ErZrRuIr intermetallic in F-43m by HSE → energy of formation -0.90 eV/atom
Li2PdGa intermetallic in F-43m by r²SCAN → energy of formation -0.54 eV/atom
SrLaBi3Nb2O11Te in P21 by r²SCANh → energy of formation -2.41 eV/atom
Rb2TlGaSn4 intermetallic in Cc by r²SCAN → energy of formation -0.19 eV/atom
barium iron nitride (BaFeN3) in Cmcm by GGA-PBEsol → energy of formation -0.46 eV/atom
copper chloride (CuCl3) in P-1 by r²SCAN+U+rVV10 → energy of formation -0.42 eV/atom
titanium nickel zinc germanide (Ti4Ni4Zn2Ge5) in I-4 by HSE → energy of formation -0.47 eV/atom
Ca3Mg2Al4Si4P2 in C2/m by r²SCAN → energy of formation -0.58 eV/atom
CsMg5Ge2Sb in P42/mnm by HSE → energy of formation -0.32 eV/atom
IrAsTe in P213 by r²SCAN+rVV10 → energy of formation -0.51 eV/atom
cesium yttrium rhenium nitride (Cs2YReN4) in Pmn21 by r²SCAN → energy of formation -0.83 eV/atom
PbGeS2 in P21/c by r²SCAN+rVV10 → energy of formation -0.48 eV/atom
bismuth indium telluride (BiInTe) in Pnma by rev-vdW-DF2 → energy of formation -0.18 eV/atom
titanium manganese cobalt silicide (TiMn2Co6Si3) in Immm by r²SCAN → energy of formation -0.56 eV/atom
PbF4 in I4/mmm by optB86b-vdW → energy of formation -1.90 eV/atom; vs measured: formation enthalpy -930 kJ/mol, or -1.93 eV/atom (298 K)
titanium niobium oxide (Ti2NbO) in Cmmm by r²SCAN+rVV10 → energy of formation -1.46 eV/atom